Calculated properties

Within r²SCAN+D3(BJ)-ATM, an Ag substitutional on Sr (Ag<sub>Sr</sub>) in rhombohedral SrSnO<sub>3</sub> in R-3c (12.5% Ag substitution) is found to have a net spin moment of the cell of 1 μB and a largest spin moment on one atom of 0.212 μB.

A neutral Se vacancy (site 3 of 4) in KCr5Se8 in C2/m (28-atom cell) was studied in TASK, where its net spin moment of the cell equals 32 μB and its largest spin moment on one atom equals 3.751 μB.

Within DFT-LDA, an O substitutional on F (O<sub>F</sub>) in trigonal RbScHgF<sub>6</sub> in P312 (5.56% O substitution) is found to have a net spin moment of the cell of 1 μB and a largest spin moment on one atom of 0.863 μB.

trigonal Na<sub>3</sub>Ag<sub>3</sub>Mn<sub>3</sub>Te<sub>5</sub>S in P31m (intermediate defect pair) was studied in HLE17 (remark: not the ground state), where its net spin moment of the cell equals 18 μB and its largest spin moment on one atom equals 4.496 μB.